Sr2CeTaO6 [C2/m] / r²SCAN+rVV10 / shear modulus: 53 GPa / modulus of elasticity in tension: 141 GPa
MgCdSn<sub>2</sub>As<sub>4</sub> (magnesium cadmium tin arsenide) [I-4] / DFT (r2SCAN) / shear modulus: 25 GPa / modulus of elasticity in tension: 66 GPa
InAsTe3 [Pnma] / r²SCAN+rVV10 / shear modulus: 11 GPa / modulus of elasticity in tension: 29 GPa
Cu<sub>2</sub>CdSnTeSe<sub>3</sub> [Cm] / DFT (r2SCAN) / shear modulus: 21 GPa / modulus of elasticity in tension: 57 GPa
ZrNiGa [P-62m] / r²SCAN+rVV10 / shear modulus: 87 GPa / modulus of elasticity in tension: 219 GPa
intermetallic Rh<sub>2</sub>Cu [P-3m1] / DFT (r2SCAN) / shear modulus: 110 GPa / modulus of elasticity in tension: 286 GPa
BaSrCaIn6O12 [P-6] / DFT (r2SCAN) / shear modulus: 65 GPa / modulus of elasticity in tension: 169 GPa
intermetallic Ba<sub>4</sub>Pd<sub>3</sub>Cu [Pmm2] / DFT (r2SCAN) / shear modulus: 14 GPa / modulus of elasticity in tension: 35 GPa